* InGaZnO₄ (amorphous), H atom (of a hydroxyl; nearest O at 0.991 and 1.71 Å; its O has Ga at 1.87 Å (which has 4 O), In at 2.21 Å (6 O)) at interstitial H (charge +1; as a hydroxyl; nearest metals Ga at 2.4 Å, Ga at 2.5 Å, In at 2.5 Å, In at 2.6 Å and Zn at 3.3 Å): HSE06 on r2SCAN geometries (remark: such values missed their lab check, which had only other elements; a learned potential made the glass) ²H quadrupole coupling constant C_Q 0.210 MHz, electric-field-gradient (EFG) asymmetry η 0.13